PBEsol run on η2-AlCu in C2/m finished: DOS near E_F (about ±0.2 eV) = 0.208 states/eV per atom, relative total energy (P1̄ phase taken as zero) = 0.53 meV atom⁻¹
PBEsol run on Pt4Ni2Ge3 in Amm2, -1% uniaxial strain along [001] finished: DOS near E_F (about ±0.2 eV) = 0.265 states/eV per atom, ΔE vs. the undeformed cell = 0.315 meV atom⁻¹, uniaxial stress (tension positive) = -0.795 GPa
PBE run on Sn₄STe₇, 2D sheet, cell parameters taken from Mo₄STe₇ finished: DOS near E_F (about ±0.2 eV) = 0.488 states/eV per atom
PW91 run on NbMoN2 in P-6m2 finished: DOS near E_F (about ±0.2 eV) = 0.479 states/eV per atom, average v_F = 3.724 10⁵ m/s, Hill shear modulus = 142.6 GPa, E_VRH = 373.2 GPa, elastic stiffness constant C11 = 563.6 GPa, elastic stiffness constant C12 = 216.0 GPa
PBEsol run on La₂MgPb in P6₃/mmc, No. 194 finished: DOS near E_F (about ±0.2 eV) = 0.784 states/eV per atom
SCAN run on Pb₂HfNbO₆ in P4/mmm, No. 123, (110) biaxial strain, ε = +2.4% finished: DOS near E_F (about ±0.2 eV) = 0.381 states/eV per atom
WC run on LaGa₂ in P6/mmm, No. 191 finished: DOS near E_F (about ±0.2 eV) = 0.560 states/eV per atom, average v_F = 4.510 10⁵ m/s
LDA run on Ni₂In₃ in P3̄m1, No. 164 finished: DOS near E_F (about ±0.2 eV) = 0.332 states/eV per atom